Q: What does r2SCAN+rVV10 give for HgC12N6H8Br2 (P-1, #2)?
A: The average Bader charge of Hg is 0.85 e, the average Bader charge of C is 0.35 e, the average Bader charge of N is -0.82 e, the average Bader charge of H is 0.10 e and the average Bader charge of Br is -0.47 e.

Q: What does DFT (r2SCAN) give for CsRb2CdF6 (P-1, #2)?
A: The Curie point temperature is 60 K, the T_MFA is 387 K, the Curie–Weiss temperature is 376 K and the spin-wave bandwidth is 2020 meV.

Q: What does DFT (r2SCAN) give for Ca2YNi4Ga2 (C2/m, #12)?
A: The B_0 is 79 GPa.

Q: What does DFT (r2SCAN) give for LaNiCu (P-6m2)?
A: The rigidity modulus is 14.6 GPa, the E is 41.4 GPa, the negative ratio of transverse to axial strain is 0.42, the density ρ is 7.29 g/cm³, the bulk modulus (K) is 79.8 GPa and the universal anisotropy index A^U is 1.3.